First-principles data

[rev-vdW-DF2] bare tetragonal SrTiO3(001), SrO-ended, ordered monolayer of the sulfonic acid C8H18O3S (R-SO3H → RSO3* + H*, R = octyl, H* on a surface anion) (remark: not checked against measurements; a small difference, which magnifies errors): reaction energy ΔEr per molecule inserted into the monolayer (from 2.20 to 3.30 molecules/nm², negative if downhill) = -3.2 eV, reaction energy ΔEr per molecule inserted into the monolayer (from 3.30 to 4.95 molecules/nm², negative if downhill) = -2.4 eV
[RPBE//rev-vdW-DF2] the reaction Rh(MeCp)(chd)* → Rh(cyclo[C(CH2)CHCHCHCH])(chd)* + H* on Rh(111) precovered with 10.2 H per nm², 1.57 nm² cell, chd: 1,3-cyclohexadiene: transition-state energy relative to that on the clean surface, both referenced to the gas phase = 0.25 eV
[r2SCAN+rVV10] hydroxylated monoclinic HfO2(001) surface (7.6 bridging OH/nm²), surface O atom (bonded to 2 Hf; 0.7 Å below the adsorbate-free surface's top heavy atom) beside the adsorbed product of the step O-H* + (O)2Hf(NEtMe)2* → (O)3Hf(NEtMe)* + HNEtMe (earlier: Hf(NEtMe)4 binds at O-H and loses NEtMe as HNEtMe, then the grafted group loses NEtMe as HNEtMe to another O-H), coverage 0.95 per nm² (remark: the product may have lower forms): bond length d(O-Hf) = 1.97 Å
[ωB97M-V/SMD//B3LYP-D4] Ga-N bond breaking by HF2⁻(aq) in GaN modeled as a Ga(OH)F(H2O)-NHGa(OH)2(H2O) cluster, 3 further explicit waters, etchant at 1 mol/L, a path on which the metal first binds the new group (remark: this method missed its lab check; the metal has fewer neighbors than in many solids, so may react far more easily than its film; the metal may hold too few waters; ωB97M-V's barriers on metals are below measured ones; forms with a further bridge, which can be much lower, were left out): Gibbs free energy barrier at 25 °C (largest rise from the reactants or any preceding minimum) = 67.4 kJ mol⁻¹, common logarithm of the transition-state theory (TST) rate per bond per second in 1 molar etchant at 25 °C = 1.0
[r2SCAN+rVV10] clean GaSb (110) facet, reaction PH2C(CH3)3(g) → PHC(CH3)3* + H* (dissociative adsorption; PHC(CH3)3 goes to the Ga atom and H to the Sb atom) at two bonded surface atoms (bare Ga and bare Sb), 1.58 nm² cell (remark: this method missed its lab check on barriers): energy barrier measured from the adsorbed state = 1.57 eV, transition-state energy relative to the separated reactants = 0.38 eV, reverse barrier = 0.66 eV
[PBEsol on r2SCAN geometries] MoP in P-6m2, Zn migration by the vacancy mechanism, on P's site, paired with a vacancy of P (remark: the same calculation in r2SCAN missed its lab check): activation energy for diffusion with a frozen-in vacancy concentration = 1.95 eV
[RPBE on r2SCAN+rVV10 geometries] single Sc atom on a suspended 1T-PtSe2 monolayer containing a single Pt vacancy (remark: the same calculation in r2SCAN+rVV10 missed its lab check; may not be converged; the atom pulls one of the sheet's from its place; a much deeper state that heals the lattice may be missing): depth of the deepest binding site below the free-atom energy (positive if bound) = 8.84 eV, most favorable site energy, adatom on the perfect sheet as reference = -5.30 eV
[PBEsol ΔSCF on r2SCAN+rVV10 geometries] bare GaAs(110), C atom (in C2H5; bonded to 2 H and C, and to Ga of the surface) of reacted GaEt3 (split into C4H10Ga (on As) and C2H5 (on Ga)), coverage 0.74 per nm² (remark: not checked against measurements; other products may be lower): core-level binding-energy shift of C 1s with respect to C bonded to 2 H, C and Ga in GaEt3 vapor = -1.40 eV